TiCu in P4/nmm, -3% biaxial strain in the (001) plane | WC | density of states N(E) averaged over approximately EF ± 0.2 eV: 0.558 states/eV per atom | mean Fermi velocity ⟨vF⟩: 4.294 10⁵ m/s
ordered Mg0.25Zn0.75O in No. 121, under biaxial strain of +1.5% in the (100) plane, other dimensions fixed | PBE | average nearest-neighbor distance: 2.013 angstrom | distance from oxygen to the closest atom in its first coordination shell: 2.005 angstrom | maximum distance from O to its first-shell neighbors: 2.027 angstrom